## Ca2MgIn3Zn6 (space group I4mm, No. 107)
r2SCAN results
D_calc: 5.587 g/cc
average distance from each atom to its closest neighbor: 2.928 Å
lattice parameter a: 5.047 Å
c-axis length: 19.63 Å
mean nearest-neighbour (NN) distance of magnesium for a coordination number of 14: 3.139 Å
mean nearest-neighbour (NN) distance of indium for a coordination number of 14: 3.148 Å

## RbNaAuBi (space group Ama2, No. 40)
HSE06 results
theoretical lowest direct bandgap: 1.130 eV

## CdGe2Sn3Se6 (space group C2/m)
PBEsol results
remark: doubtful: the cell and its end members may not have kept one structure
CdSnSe2–GeSnSe2 mixing energy (P4/mmm endmembers as reference): 7.038 meV per atom

## Ba6SSe3Te2 (space group C2/m, No. 12)
r2SCAN results
lattice parameter a: 20.82 Å
b: 4.769 Å
c-axis length: 9.569 Å
D_calc: 4.842 g/cc
average distance from each atom to its closest neighbor: 3.321 Å
β angle of the conventional unit cell: 103.3 degrees

## Ta3AgAu2 (space group C2/m, No. 12)
HSEsol results
theoretical electronic band gap: 0.00 eV

## ordered Cd0.5Hg0.25Zn0.25S (space group R3m, No. 160)
PET-MAD-S 1.6 (machine-learned potential) results
cell volume per atom: 24.0 Å^3/atom

## SnGe8Pb3 (space group Pmm2, No. 25), at 1.5 GPa
HSE06 results
DOS within ~0.4 eV of EF: 0.114 states/eV per atom

## TiCo2Al2 (space group I4/mmm, No. 139)
MACE-MPA-0 (machine-learned potential) results
remark: doubtful: it relaxed to a cell whose proportions differ from the given one's by over 8%
elastic constant C44: 139.3 GPa
VRH Poisson's ratio: 0.309
polycrystalline longitudinal sound velocity: 6.866 km/s
transverse wave speed cT in a polycrystalline solid: 3.607 km/s
Debye temperature ΘD from the average sound velocity: 504.6 K

## AgCo7 (space group P4/mmm)
SevenNet-l3i5 (machine-learned potential) results
cell volume per atom: 11.8 Å^3/atom

## SrLaAgIn (space group F-43m, No. 216)
PBEsol results
wavenumber of the lowest-lying optical phonon at the Brillouin zone centre (negative if imaginary): 56.70 cm-1
electron-phonon interaction constant lambda: 0.583
electron MFP at 300 K: 3.575 nm

## PdS2F (space group C2221, No. 20)
MS-PBEl results
cell volume per atom: 16.9 Å^3/atom

## ordered BeSe0.25S0.75 (space group Amm2, No. 38)
TM results
theoretical electronic band gap: 2.97 eV

## ordered ZrPtSe3.5Te0.5 (space group P3m1, No. 156), +1.5% uniaxial strain along [1-100]
rVV10 results
wavenumber of the lowest-lying optical phonon at the Brillouin zone centre (negative if imaginary): 19.89 cm-1

## ordered HgSn0.5Si0.5P2 (space group I-4, No. 82)
HSE06 results
theoretical electronic band gap: 1.17 eV

## ScRhAu2 (space group P4/mmm, No. 123), +3% uniaxial strain along [110], other dimensions held
AM05 results
DOS within ~0.2 eV of EF: 0.141 states/eV per atom
total energy per atom referenced to zero strain: 10.36 meV per atom
uniaxial stress (+ tensile, − compressive): 6.371 GPa

## CoBi2O6 (space group P-31m, No. 162), +2.4% uniaxial strain along [0001]
PBEsol results
cell volume per atom: 12.4 Å^3/atom